Calculated properties

We ran DFT-PBE on a (110)-oriented Fe3Co2Ni surface (space group P4/mmm, tetragonal) (6.1 Å slab) (remark: doubtful) and found that its spin polarization near E_F is -52.35 %.